NaCdSb (F-43m) by r²SCAN → D$_{calc}$ 5.10 g/cm³, energy above the convex hull of competing phases 38 meV per atom, cohesive energy 1.98 eV atom⁻¹